Calculated properties

When monoclinic Ga$_{2}$AlIn$_{3}$P$_{4}$As$_{2}$ (space group Cm, No. 8) is calculated with GGA-PBE (remark: doubtful: it includes the strain energy of another functional's geometry), the E$_{mix}$ (ref. GaAl$_{2}$P$_{2}$As and GaIn$_{2}$P$_{2}$As, both Cm) is 7.174 meV atom⁻¹.